Simulation summary

[r2SCAN on r2SCAN+rVV10 geometries] a free-standing (-111) film of 5 cation layers cut from monoclinic (P21/c) HfO2, with 4 × (O added as a peroxide) on each face per 44 Å² cell (remark: not checked against measurements): surface formation energy (mean of both faces, relative to the crystal and free O2 at 0 K) = 2.3 J/m^2, excess energy over the bulk monoclinic (P21/c) polymorph and free O2 molecules at 0 K = 627.8 meV per cation, chemisorption energy per O from O2 as a peroxo species on the bare film (negative when favoured) = 0.711 eV, unsigned vacuum potential jump ΔV_vac between opposite faces = 0.00 eV
[r2SCAN on r2SCAN+rVV10 geometries] vacuum-separated ZrO2 (-111) slab containing 5 cation layers and constructed from the monoclinic structure (space group P21/c), each surface carrying 3 added HCl per 44 Å² (remark: not checked against measurements): surface formation energy (mean of both faces, relative to the crystal and free HCl at 0 K) = -0.3 J/m^2, excess energy over the bulk monoclinic (P21/c) polymorph and free HCl molecules at 0 K = -77.5 meV per cation, ΔE per adsorbed HCl with respect to the clean film (negative when adsorption is favored) = -1.311 eV
[HSE06 on r2SCAN+rVV10 geometries] nonpolar o-phase (Pbcn) Hf0.5Zr0.5O2 (001) film with 6 layers of metal ions and vacuum on both sides, orientation given in the axes of a 5.0 × 5.7 × 5.2 Å cell, Hf planes alternating with Zr planes, both faces clean (remark: not checked against measurements): surface formation energy (mean of both faces) = 1.6 J/m^2, ΔE_tot w.r.t. the bulk P21/c phase = 548.1 meV per cation, energy of the parent bulk crystal relative to the bulk monoclinic (P21/c) phase = 84.5 meV per cation, unsigned vacuum potential jump ΔV_vac between opposite faces = 0.00 eV